vdW-DF3-opt1 predicts that trigonal Ga5InN5Sb (#156) has a heat of formation of -0.31 eV per atom.

r²SCAN predicts that tetragonal CsHgNaS2 (#119) has a heat of formation of -0.98 eV per atom.

HSE predicts that tetragonal Ga2NY4 (#139) has a heat of formation of -0.92 eV per atom.

r²SCAN gives MgZnSn2As4 (Pc) a heat of formation of -0.33 eV per atom.

optPBE-vdW predicts that Ni2PdZn3 (P4/mmm) has a heat of formation of -0.33 eV per atom.

r²SCAN gives A15 Mo3Sn (#223) a heat of formation of 0.06 eV per atom.

mBEEF predicts that LaSb2O4I (P4/mmm) has a heat of formation of -2.02 eV per atom.

r2SCAN+D3(BJ)-ATM predicts that C2FNO (P-1) has a heat of formation of -0.49 eV per atom.

r²SCAN gives trigonal Ni2PtRu3 (#156) a heat of formation of 0.07 eV per atom.

SevenNet-l3i5 (machine-learned potential) predicts that rhombohedral CaO6Pb2Ru (#148) has a heat of formation of -1.41 eV per atom.

PET-MAD-S 1.6+D3(BJ) (machine-learned potential) gives monoclinic P8SSe3 (#8) a heat of formation of -0.03 eV per atom.

MS1 predicts that orthorhombic AuC2N3 (#63) (remark: doubtful: it includes the strain energy of another functional's geometry) has a heat of formation of 0.52 eV per atom.

GGA-PBEsol gives rhombohedral HgPb4S5 (#166) a heat of formation of -0.46 eV per atom.

GAM predicts that In3AlP3Sb (Cm) has a heat of formation of 0.05 eV per atom.

PET-OMat-S (machine-learned potential) predicts that rhombohedral InSb2Sn (#166) has a heat of formation of 0.01 eV per atom.

MACE-MPA-0 (machine-learned potential) gives cubic GePtZr (#216) a heat of formation of -1.00 eV per atom.